Simulation summary

We ran HSE06 hybrid DFT on the potassium lanthanum lead fluoride KLaPbF6 (P3, trigonal) and found that its volume is 15.9 Å³/atom.
When intermetallic ZrTi3Au4Al4 (C2/m, monoclinic) is calculated with r2SCAN meta-GGA, the enthalpy of formation is -0.57 eV/atom.
When Li2In2TeSe3 (C2, monoclinic) is calculated with GGA-PBEsol (remark: without LO-TO splitting), the top zone-centre optical mode is 346 cm-1.
We ran DFT-LDA on the barium rhodium gallium arsenide BaRh2GaAs (I4mm, tetragonal) and found that its volume is 20.0 Å³/atom.
When Ni5Sn (Cmmm) is calculated with DFT-LDA, the DOS near EF (about ±0.4 eV) is 1.419 states/eV per atom, the spin polarization ratio near the Fermi energy is -15.02 % and the max. atomic spin moment ms is 0.145 μB.
We ran r2SCAN meta-GGA on In6P5Sb (P3m1, trigonal) and found that its enthalpy of formation is -0.31 eV/atom.
When C15 Laves phase TaV2 is calculated with TPSS, the DOS near EF (about ±0.2 eV) is 1.536 states/eV per atom.
When TiSn3S5Se3 (P3m1, trigonal) is calculated with r2SCAN+rVV10, the calculated minimum direct band gap is 0.523 eV.
We ran HSE06 hybrid DFT on Na3In3SeS5 (P31m, trigonal) (at 2 GPa) and found that its volume is 20.9 Å³/atom.
We ran r2SCAN meta-GGA on intermetallic ScZrAuZn (P4mm, tetragonal) and found that its ab-plane ρ × λ is 12.27 10⁻¹⁶ Ω m² and its bulk resistivity × MFP, c direction is 15.81 10⁻¹⁶ Ω m².
We ran SCAN on Ga2AlP2As (I-4m2, tetragonal) (at 1 GPa) and found that its calculated minimum direct band gap is 1.813 eV.
We ran r2SCAN+D3(BJ)-ATM on CaCdH2O2F2 (Pm, monoclinic) and found that its calculated energy band gap is 3.85 eV.